DFT results

Within PBE, monoclinic Sn₃GeSi₂N₈ (Pm, No. 6) (+1.6% (010) biaxial strain, out-of-plane dimension fixed) is found to have a mean nearest-neighbour (NN) spacing of 1.862 Å, a smallest first-neighbour distance of silicon of 1.744 Å and a longest Si bond length in the first coordination shell of 1.855 Å.